In2S2Se [No. 166] was studied in r2SCAN+D3(BJ), where its conduction-band effective mass equals 0.25 m0.
SnMgPb2S4 [No. 10] was studied in HLE17, where its conduction-band effective mass equals 0.24 m0.
Within EV93, InCa2PN4 [No. 31] is found to have a conduction-band effective mass of 0.30 m0.
Within TASK, Ga2MgGeN4 [No. 25] is found to have a conduction-band effective mass of 0.23 m0.
Within SCAN+rVV10, ZrSn2SiO6 [No. 146] is found to have a conduction-band effective mass of 0.98 m0.
NbNi2PO7 [No. 8] was studied in r²SCAN (remark: not the ground state; doubtful), where its conduction-band effective mass equals 2.31 m0.
Pb2BaTe3 [No. 164] was studied in MS-B86bl, where its conduction-band effective mass equals 0.20 m0.
Within r²SCAN, K4AuCl3 [Pm-3m] is found to have a conduction-band effective mass of 0.66 m0.
Ga4InPAs4 [No. 8] was studied in GGA-PBEsol, where its conduction-band effective mass equals 0.03 m0.
ZnHgC4N4Se3S [P1] was studied in GGA-PBEsol, where its conduction-band effective mass equals 1.53 m0.
Within TASK, GeSn2S2Se4 [No. 156] is found to have a conduction-band effective mass of 0.42 m0.
MgHg2ZnS4 [P3m1] was studied in MS-PBEl, where its conduction-band effective mass equals 0.11 m0.
Sr4SeSBr4 [No. 12] was studied in optB88-vdW, where its conduction-band effective mass equals 0.30 m0.
RbLi7O4 [P-43m] was studied in r²SCAN, where its conduction-band effective mass equals 0.61 m0.
SrBaK2I6 [No. 12] was studied in GGA-PBEsol, where its conduction-band effective mass equals 0.74 m0.
Cu2Sc2Ba3O5S2 [No. 139] was studied in GGA-PBEsol, where its conduction-band effective mass equals 0.46 m0.
Within EV93, PdYAs [No. 216] (remark: doubtful) is found to have a conduction-band effective mass of 0.11 m0.
Within GGA-PBEsol, Al3Co3VNb2Li3 [No. 44] (remark: doubtful) is found to have a conduction-band effective mass of 0.37 m0.
Within r²SCAN, YIn2Sc2N5 [No. 160] is found to have a conduction-band effective mass of 0.58 m0.
Zn7Se4S2Te [No. 8] was studied in PBEsol+D3(BJ), where its conduction-band effective mass equals 0.11 m0.
Within LDA (VWN), Na3LiTe2 [P-4m2] is found to have a conduction-band effective mass of 0.21 m0.
ordered Ge0.125Si0.875C [No. 216] was studied in r²SCAN, where its conduction-band effective mass equals 0.31 m0.
GaKTe2 [No. 140] was studied in MS-PBEl, where its conduction-band effective mass equals 0.30 m0.
Within MGGAC, K4OBrI [No. 107] is found to have a conduction-band effective mass of 0.42 m0.
Within GGA-PBEsol, ordered Cs2Se0.5S2.5 [No. 8] is found to have a conduction-band effective mass of 0.62 m0.
Within r²SCAN, ZnCuAgSiSe4 [No. 82] is found to have a conduction-band effective mass of 0.13 m0.
Within r²SCAN, GaAl2InBAs5 [No. 8] is found to have a conduction-band effective mass of 0.34 m0.
MnNiPdO6 [P312] was studied in MGGAC, where its conduction-band effective mass equals 0.99 m0.
Within AM05, SnAlNaSe4 [No. 82] is found to have a conduction-band effective mass of 0.33 m0.
Within MVS, CaMgK2I6 [Pm] is found to have a conduction-band effective mass of 0.52 m0.
Sn3MgO4 [No. 25] was studied in optB88-vdW, where its conduction-band effective mass equals 0.42 m0.
Within N12, CuLuO2 [No. 166] is found to have a conduction-band effective mass of 0.68 m0.